Simulation summary

## a-InZnO (In:Zn = 2:1), In atom (bonded to 5 O; to 6 O without the defect; 3.28 Å from the defect) at interstitial H (charge -1; as H on metal; nearest metals Zn at 1.7 Å, In at 1.8 Å, Zn at 3.0 Å, In at 3.2 Å and In at 3.3 Å)
HSE06 on r2SCAN geometries results
remark: such values missed their lab check, which had only other elements; a learned potential made the glass; usually not the lowest form at this charge
¹¹⁵In nuclear quadrupole coupling constant (C_Q): -265 MHz

## gaseous ZnH(iPr), name: hydrido(isopropyl)zinc
CCSD(T)//ωB97X-D3(BJ) results
remark: not checked against measurements
ionisation energy (vertical): 9.04 eV
adiabatic IP: 8.42 eV

## interstitial hydrogen near the interface between Si₃N₄ and Si(001), depth 0.3 Å in Si (interface 2), bonded to 1 N in charge state +1 and to 1 Si in charge state -1
HSE06 hybrid DFT results
remark: one site in one model; this method missed its lab check; includes rebonding
configuration-coordinate difference ΔQ between the +1 and -1 charge states: 7.5 amu^½ Å

## a-SiO₂ with 4.1 OH/nm², etch step (*O)2Si(OH)2 + HCl(g) → (*O)SiCl(OH)2 + *OH (HCl breaking the Si-O back bond), Si site, starting Si-O bonds (Å): 1.60, 1.63, 1.64, 1.64, cell 1.45 nm²
transition-state theory on ωB97M-V//r2SCAN+rVV10 results
remark: r2SCAN+rVV10 missed its lab check on barriers; one patch of a glass that a learned potential made; one site of one small amorphous model; the surface is metastable, as it has a lower form
log10 of the rate per empty site in s⁻¹ for gas-phase reactant at 1 Torr crossing the barrier at 25 °C: -18.6
log10 of the rate per empty site in s⁻¹ for gas-phase reactant at 1 Torr crossing the barrier at 250 °C: -9.6
log10 of the rate per empty site in s⁻¹ for gas-phase reactant at 1 Torr crossing the barrier at 600 °C: -4.7
log10 k (k in s⁻¹) at 25 °C, starting from the adsorbed state: -13.9
log10 k (k in s⁻¹) at 250 °C, starting from the adsorbed state: -3.0
log10 k (k in s⁻¹) at 600 °C, starting from the adsorbed state: 2.8

## formation of the TiH⁺/O⁻ ion pair in electron collisions with free Ti(O)H molecules
r2SCAN-D4//ωB97X-D3(BJ) results
remark: not checked against measurements
0 K thermochemical limit for the reaction: 12.40 eV

## Mo (space group #229), substitutional V on the Mo site at the 1/2⟨111⟩ screw dislocation, b = 1/2⟨111⟩, line direction ⟨111⟩, defect spacing of 8.1 Å along the line
GGA-PBEsol results
shortest interatomic distance to V at the core: 2.64 Å
Löwdin charge on V at the dislocation core: 0.31 e
lowest-energy site to core center distance: 10.4 Å
excess Voronoi cell volume at its preferred segregation site in the solute-free core: -0.2 %

## splitting of chemisorbed SiF₂CH₃ into adsorbed SiFCH₃ and a fluorine adatom on Si-terminated NbSi₂(101̄2)
harmonic transition-state theory on optB88-vdW//rev-vdW-DF2 results
remark: the same calculation in rev-vdW-DF2 missed its lab check on barriers
log10 kf(200 °C) in s⁻¹: 8.1
log10 kf(300 °C) in s⁻¹: 8.9
log10 kf(400 °C) in s⁻¹: 9.4
log10 of the reverse rate constant in s⁻¹ at 300 °C, per site at unit coverages: 11.4

## antiparallel bilayer of MoSi2N4 in AbBcBbA BaAcAaB stacking, stacking listed bottom to top, anions in uppercase
DFT-LDA results
remark: not checked against measurements
interlayer separation measured between the facing planes of atoms: 2.854 Å
interlayer shear mode frequency in the rigid-layer approximation: 25.0 cm^-1
layer-breathing mode (LBM) frequency for rigid layers: 31.6 cm^-1

## clean W(110) surface, reaction [C4H10O3P]H* + MoCl5 → [C4H10O3P]MoCl4* + HCl at a full inhibitor layer of butylphosphonic acid (bound by BuPO3H2 → PC4H10O3* + ½ H2; 5.4 per nm²), supercell area 1.48 nm², p_gas = 10 Pa
transition-state theory on r2SCAN+rVV10 results
remark: not checked against measurements; each molecule is taken to wait as the bound ion; from a constrained structure, not a true saddle; the adsorbed precursor is ionized, so this holds only at about one per cell; with estimated vibrations
log10 of net reaction events per site per second at 250 °C, disregarding competing reactions: -11.6
log10 of net reaction events per site per second at 400 °C, disregarding competing reactions: -6.5
log10 of net reaction events per site per second at 550 °C, disregarding competing reactions: -4.2

## hydroxylated monoclinic HfO₂(1̄11) surface (2.3 terminal OH/nm², 2.3 bridging OH/nm²), C atom (bonded to H and 2 C; one of 5 alike) of intact adsorbed PhSH, at a coverage of 0.76/nm²
PBEsol ΔSCF on r2SCAN+rVV10 geometries results
remark: not checked against measurements
core-level C 1s binding-energy shift (relative to C bonded to H and 2 C in gaseous PhSH, 1.39 and 1.39 Å from its heavy neighbours): -0.68 eV

## Ge(GeH₃)(SiH₃)(OH)–SiH₃ + H2O (aqueous Ge–Si cleavage, SiGe cluster model), alt. to lowest path found, direct mechanism with no adduct intermediate, pure H₂O, 3 additional explicit H₂O
r2SCAN-D4/SMD//B3LYP-D4 results
remark: this method missed its lab check; rough, as a constrained structure stands in for a saddle; ωB97M-V's barriers for Ge and SiGe are far above those from measured etch rates
Gibbs free energy barrier at 25 °C (largest rise from the reactants or any preceding minimum): 164.9 kJ/mol

## Ti(HI)NI adsorbed on N/Ti-terminated TiN(100)
rev-vdW-DF2 results
Bader charge on the adsorbate (net): -0.51 e
ΔΦ upon adsorption (1 adsorbate per 1.07 nm²): 0.85 eV
highest unscaled harmonic adsorbate frequency ω_max: 1432 cm^-1

## HCl adsorbed on H-terminated Si(111), with one H on each top Si atom, not dissociated, surface concentration 0.87E14 cm-2
ωB97M-V//r2SCAN+rVV10 results
remark: not checked against measurements
binding energy to the surface (negative if bound): -0.12 eV

## a-InGaZnO₄ model prepared by cooling at 270 K/ps, O atom (bonded to 1 In, 1 Ga and 1 Zn; 2.76 Å from the defect) at an O vacancy holding one H (charge -1; as H on metal; the missing O was bonded to 2 In and 1 Ga; nearest metals Zn at 1.5 Å, In at 1.9 Å, Zn at 2.1 Å, Zn at 2.6 Å and Ga at 3.0 Å)
r2SCAN meta-GGA results
remark: not checked against measurements; a learned potential made the glass; metals trap two of the electrons, and in HSE06 such forms are almost never as stable as charge +1; includes a lasting rearrangement of the glass; without the cell's charged background, about 0.2 eV higher per unit of positive charge; with the core hole its sign may differ
initial-state O 1s core-level binding energy shift relative to the O average in the defect-free film: 0.07 eV
change in the atom's initial-state O 1s binding energy on introducing the defect: -0.18 eV

## the Ni vacancy on Al/Ni-terminated CsCl-type NiAl(110), ideal cut
GGA-PBEsol results
remark: not checked against measurements
E_form^eff (T = 300 °C, vs. bulk crystal at exact stoichiometry): 0.69 eV

## bixbyite In2O3 (space group Ia-3), Na on In's site, charge -2, on the In site with 6 O at 2.18 Å
r2SCAN meta-GGA results
remark: such values missed their lab check
O 1s binding-energy shift from the defect-free crystal in the initial-state approximation (average of 6 atoms 2.3 Å from the defect center): -1.36 eV

## clean (1̄11) facet of m-HfO₂, reaction Hf(acac)2* + Hacac(g) → Hf(acac)3* + H* (on O) at a top Hf atom (originally bonded to 6 O), lateral cell area of 1.31 nm²
ωB97M-V//r2SCAN+rVV10 results
remark: not checked against measurements; a state may be metastable; crowded by its periodic images; the last uptake includes an O atom's return to its site
energy change on ligand uptake: -0.27 eV

## aqueous oxidation of the Si-Si bond of Si(OH)-Si across the dimer of a nine-atom cage cut from Si(100) and capped with H (a cluster model of silicon) by peracetic acid, explicit solvation by 3 extra waters, 1 molar etchant, oxidation in more than one elementary step
LC-ωPBE-D3(BJ)/SMD//B3LYP-D4 results
remark: this method missed its lab check
Gibbs free energy barrier at 25 °C (largest rise from the reactants or any preceding minimum): 95.5 kJ/mol
lg(k/s⁻¹) per bond from Eyring theory at 25 °C and c(etchant) = 1 mol/L: -3.9

## CH₂CCCCH₂* on Co/Si-terminated CoSi₂(110)
optB88-vdW//rev-vdW-DF2 results
remark: the same calculation in rev-vdW-DF2 missed its lab check on binding energies
free energy of adsorption with harmonic vibrational contributions at 200 °C and 10 Pa: -1.60 eV
free energy of adsorption with harmonic vibrational contributions at 300 °C and 10 Pa: -1.29 eV
free energy of adsorption with harmonic vibrational contributions at 400 °C and 10 Pa: -0.98 eV

## AlLi (space group #227), exchange of a host Li atom with a neighboring Li vacancy, hop length 2.75 Å, hop vector (-0.25, 0.25, 0.25) in units of the lattice vectors a, b, c
GGA-PBEsol results
remark: not checked against measurements
migration energy Em: 0.12 eV

## H-atom loss on electron ionization of gaseous CF₃CHO (products: CF₃CO⁺ + H + 2 e⁻), parent molecule: trifluoroacetaldehyde
ωB97M-V//ωB97X-D3(BJ) results
0 K thermochemical limit for the reaction: 12.44 eV

## amorphous-phase Ta₂Si, melt-quench model, fixed atomic positions
PBEsol + Kubo-Greenwood results
remark: the same calculation in r2SCAN missed its lab check on glasses; a learned potential made the glass
resistivity at 0 K: 176 μΩ-cm

## an isolated pair of neutral Ta and W atoms, lowest electronic state found, relative to the separate atoms
scalar-relativistic LDA results
remark: not checked against measurements; lacks spin-orbit coupling, which matters here
interaction potential at an internuclear distance of 1.8 Å: -4.077 eV
interaction potential at an internuclear distance of 2 Å: -6.267 eV

## a-GaZnO (Ga:Zn = 5:1), Zn atom (bonded to 4 O at 1.90 to 1.98 Å), defect-free, melt-quenched sample 1
r2SCAN meta-GGA results
remark: such values missed their lab check; a learned potential made the glass
⁶⁷Zn quadrupole coupling C_Q (eQV_zz/h): -12.9 MHz
quadrupolar asymmetry: 0.64

## hydrogenated amorphous silicon carbide (SiC:H) with 42% H (modelled as Si40C44H60), reaction Si-CH3 + NH3 → Si-NH2 + CH4 of one molecule with one Si-CH3 bond, at one 1.85 Å bond picked for a low transition state, with the attacked Si bonded to 4 C, and the leaving C to 3 H and 1 Si at angles of 105°, 111° and 116° to the bond, in the product
r2SCAN+rVV10 results
remark: the glass is a bond-switching model
QTAIM charge of the attacked Si center: 2.88 e
net atomic charge of the molecule's N from Bader analysis: -1.64 e

## Ir(CH₂CHCH₂)(CH₂CHCH)* on Ir(111)
rev-vdW-DF2 results
nearest-neighbour distance from adsorbate Ir to surface Ir: 2.43 Å
minimum bond length from adsorbed-species carbon to surface iridium: 2.12 Å
maximum Ir–C bond distance in the adsorbate: 2.17 Å
longest C-C bond length in the adsorbate: 1.48 Å

## In–Os pair (neutral atoms, isolated), lowest electronic state found, classical scattering, repulsive part of the potential, In projectile on a stationary Os target, lab-frame energy
scalar-relativistic r2SCAN results
remark: not checked against measurements
−(1/N)(dE/dx)_n at E = 160 eV: 415 eV Å²
−(1/N)(dE/dx)_n at E = 481 eV: 811 eV Å²
−(1/N)(dE/dx)_n at E = 1604 eV: 1570 eV Å²
−(1/N)(dE/dx)_n at E = 4811 eV: 2660 eV Å²

## N_O in amorphous In-Ga-Zn-O (In:Ga:Zn = 4:1:1), mean over 3 sites with 4 In around the replaced O
HSE06 hybrid DFT results
remark: a learned potential made the glass; not checked against measurements, and a related check on crystals missed
E(+/-) - E_VBM: 1.62 eV

## HfCl4 adsorbed on GaN(0001), with NH2 on three in four of the top Ga atoms and NH3 on the rest, coverage 0.95 per nm², intact
RPA+rSE@PBEsol//r2SCAN+rVV10 results
remark: not checked against measurements; the slab has an unscreened polarization field
binding energy to the surface (negative if bound): -1.69 eV

## gas-phase reaction [AlEtCl2]2 → 2 AlEtCl2
PBE0-D3(BJ) results
heat of dissociation at 298 K: 137.7 kJ/mol
reaction entropy at 298 K and 1 bar: 202 J/(mol K)

## perovskite-type BaTiO₃ with 2 La and 1 vacancy, both on the Ba sublattice, per 8 formula units, lowest-energy ordering found, stress-free Cm structure, pseudocubic setting with a ≤ b ≤ c, clamped single-domain response at 0 K
GGA-PBEsol results
remark: the same calculation in r2SCAN+rVV10 missed its lab check; functionals disagree on how polar it is; seems to include a switch that may be irreversible; the cell is polar, so this may be a frozen ferroelectric's response
large-signal εr (E ∥ a, ±1 MV/cm): 280
induced polarization along the a axis at 1 MV/cm for the stiffer field polarity: 9.57 μC cm⁻²
energy storage density at 1 MV/cm along the a axis, in the stiffer sense: 4.14 J/cm³
dielectric polarisation induced along a by a 1 MV cm⁻¹ field in the higher-permittivity sense: 39.75 μC cm⁻²
a-axis stored energy density U at 1 MV/cm for the softer polarity: 4.66 J/cm³

## gaseous RuOF4
PBE0-D3(BJ) results
energy of the triplet relative to the singlet: 25.7 kJ/mol